Computed values

Q: What does r2SCAN meta-GGA give for β-Ga$_2$O$_3$ (space group C2/m) doped with 6.3×10²⁰ cm⁻³ F substituting for 1.11% of the O (periodic array of neutral dopants, site beside 3 Ga (1 of them tetrahedral), at the undoped r2SCAN lattice, site symmetry m) (remark: not checked against measurements; another form is close in energy, and other methods may prefer it)?
A: The change from spin-orbit coupling in the Fermi level's depth in the band (undoped host with as many electrons in rigid bands) is 0.000 eV.

Task: estimate the PBEsol ΔSCF on r²SCAN+rVV10 geometries result for an N atom (bonded to 3 C, and to Hf of the surface) of intact adsorbed NEt3 on hydroxylated ($\bar{1}$11) face of monoclinic-phase HfO$_2$ bearing 2.3 terminal and 2.3 bridging OH groups per square nanometer (coverage = 0.76/nm2) (remark: its lab check passed, but had no case like this).
Answer: core-level N 1s binding energy (from the vacuum level of the adsorbate-free surface, calibrated to one measured line) 404.68 eV

Q: What does r²SCAN+rVV10//rev-vdW-DF2 give for the conversion of adsorbed CH$_3$C(CH$_2$)N and adsorbed oxygen into adsorbed CH$_3$C(CH)N and adsorbed OH on Mo(111) (remark: not checked against measurements)?
A: The reaction energy (each species adsorbed separately) is -0.06 eV.

Task: estimate the rev-vdW-DF2 with HSE06 band edges result for interstitial Li in 2H-WS2 in P63/mmc (with the pure elements as reservoirs) (remark: a lower state may be missing; not checked against measurements).
Answer: formation energy with Fermi level in mid gap -0.77 eV and most stable charge with Fermi level in mid gap 1 e

Q: What does transition-state theory on rev-vdW-DF2//r²SCAN+rVV10 give for the reaction Ru(EtCp)2 → Ru(EtCp)* + EtCp* (Ru(EtCp)2 = bis(ethylcyclopentadienyl)ruthenium) at a full inhibitor layer of aniline (bound by aniline → C6H6N* + ½ H2; 5.4 per nm²), less one molecule per cell, on bare Cu(111) surface (1.48 nm² supercell, gas pressure 10 Pa) (remark: not checked against measurements; a surface atom is drawn up, over an unknown barrier; from a constrained structure, not a true saddle; the final products' energy is unknown; the top may be a constrained point on the way into the layer; with estimated vibrations)?
A: The log10 of the net rate per site in s⁻¹, ignoring competing reactions (150 °C) is -58.1, the log10 of the net rate per site in s⁻¹, ignoring competing reactions (250 °C) is -47.1 and the log10 of the net rate per site in s⁻¹, ignoring competing reactions (350 °C) is -39.6.

Task: estimate the RPBE result for a single Co atom adsorbed on Ir(111) (remark: the same calculation in r2SCAN+rVV10 missed its lab check on metal adatoms).
Answer: adsorption energy from the free atom (negative if bound) -3.428 eV

Task: estimate the transition-state theory on ωB97M-V//r²SCAN+rVV10 result for the reaction O-H* + Mo(cht)(CO)3 → O-Mo(CO)3(cht·H)* (Mo(cht)(CO)3 = tricarbonyl(cycloheptatriene)molybdenum) at a full inhibitor layer of (dimethylamino)trimethylsilane (bound by SiMe3(NMe2) + H* → SiC3H9* + C2H7N; 2.8 per nm²) on amorphous SiO2 with 4.1 OH per nm² (1.45 nm² cell, gas at 10 Pa) (remark: not checked against measurements; an upper limit; from a constrained structure, not a true saddle; one patch of a glass that a learned potential made; the final products' energy is unknown; the slab has a lower form; the true top may be higher; with estimated vibrations).
Answer: log10 of the net rate per site in s⁻¹, ignoring competing reactions (150 °C) -23.0, log10 of the net rate per site in s⁻¹, ignoring competing reactions (250 °C) -18.9 and log10 of the net rate per site in s⁻¹, ignoring competing reactions (350 °C) -16.1

Task: estimate the r²SCAN ΔSCF on r²SCAN+rVV10 geometries result for a Br atom (in Br3Si; bonded to Si; one of 2 alike) of reacted SiBr4 (split into Br3Si (on Al and Ni) and Br (on Al and Ni)) on clean (110) surface of NiAl (coverage = 1.08/nm2) (remark: not checked against measurements; other products may be lower).
Answer: core-level Br 3d5/2 binding-energy shift (relative to Br bonded to Si in gaseous SiBr4, after adding the adsorbate-free surface's work function) -2.46 eV, initial-state part of the Br 3d5/2 shift (relative to Br bonded to Si in gaseous SiBr4, after adding the adsorbate-free surface's work function) -0.33 eV and final-state (screening) part of the Br 3d5/2 shift (relative to Br bonded to Si in gaseous SiBr4, after adding the adsorbate-free surface's work function) -2.13 eV

Task: estimate the RPBE//rev-vdW-DF2 result for the reaction SiIOH* → SiOH* + I* on Ru/Si-terminated CsCl-type RuSi(110) (remark: not checked against measurements).
Answer: reaction energy (each species adsorbed separately) -0.26 eV

Q: What does ωB97X-D3(BJ) give for the transition state of the gas-phase ligand exchange WCl6 + Al(CH3)3 → W(CH3)Cl5 + Al(CH3)2Cl (singlet path)?
A: The Al-Cl distance (forming bond) is 2.31 Å and the Al-Cl Mayer bond order (forming bond) is 0.50.

Q: What does r2SCAN meta-GGA give for an O atom (bonded to 1 Ga and 2 Zn; 3.00 Å from the defect) at interstitial H (charge -1; as H on metal; nearest metals Zn at 1.7 Å, Ga at 1.7 Å, Zn at 2.7 Å, Ga at 3.2 Å and Ga at 3.2 Å) in glassy InGaZnO$_4$ (remark: not checked against measurements; a learned potential made the glass; usually not the lowest form at this charge; without the cell's charged background, about 0.2 eV higher per unit of positive charge; with the core hole its sign may differ)?
A: The initial-state O 1s binding-energy shift (relative to its element's mean in the defect-free film) is -0.05 eV and the initial-state O 1s binding-energy shift (relative to the same atom without the defect) is -0.19 eV.

Q: What does HSE06-D3(BJ)//r²SCAN+rVV10 give for the reaction N-H* + HfCl4 → N-HfCl3* + HCl at a full inhibitor layer of pivalic acid (bound by tBuCOOH + NH2* → C5H9O2* + NH3; 3.4 per nm²), less one molecule per cell, on amorphous Si3N4 with 4.3 NH2 and 4.3 NH per nm² (1.16 nm² cell) (remark: not checked against measurements; its edge-sharing tetrahedra may be unusually reactive; one patch of a glass that a learned potential made; the slab has a lower form)?
A: The reaction energy (from the separated reactants to the separated products) is 0.27 eV.

Task: estimate the r²SCAN+rVV10 result for Si dangling-bond defect of the N_2O≡Si type near the interface of Si$_2$N$_2$O on Si(001) (3.5 Å into the amorphous Si2N2O from interface 1, total charge 0, reaction: Si• + HCl → Si-Cl + H) (remark: one path at one site in one model; an end point may not be fully relaxed; more than one step, with one saddle converged; the products have a lower arrangement; not checked against measurements).
Answer: reverse barrier 0.19 eV

Q: What does HSE06 on r²SCAN geometries give for InAs (F-43m) with 6.25% of the In atoms replaced by Ge (1.1×10²¹ cm⁻³) (periodic impurity array (q = 0), undoped r2SCAN+rVV10 latt. params., w/o SOC) (remark: this method missed its lab check)?
A: The calculated change in the band gap (undoped host with as many electrons in jellium) is -0.055 eV.

Task: estimate the PBEsol in Quantum ESPRESSO on r²SCAN+rVV10 geometries result for a short-circuited TaN(111)/GaN(0001)/TaN(111) capacitor with a wurtzite film and N-terminated electrodes (8-cation-layer monodomain film, abrupt interfaces, NaCl-type TaN strained to match) (remark: the same calculation in HSE06 missed its lab check; an electrode reconstructed; in GaN, electron barriers came out too high and hole barriers too low).
Answer: electron barrier (interface that the polarization points away from) 0.94 eV, electron barrier (interface that the polarization points toward) 0.65 eV, hole barrier (interface that the polarization points away from) 1.00 eV and hole barrier (interface that the polarization points toward) 1.30 eV

Task: estimate the HSE06 hybrid DFT result for O vacancy with added N near the amorphous SiO$_2$/amorphous InGaZnO$_4$ interface (model 2) (1.3 angstroms inside the InGaZnO$_4$ (amorphous) from interface 2) (remark: one site in one model; the glass itself may hold the carrier; the passivant doesn't stay bonded at the defect; includes a wider rearrangement of the stack; an unsure charge correction; this method missed its lab check).
Answer: transition level above valence band of amorphous InGaZnO4 (+4/+3) 0.96 eV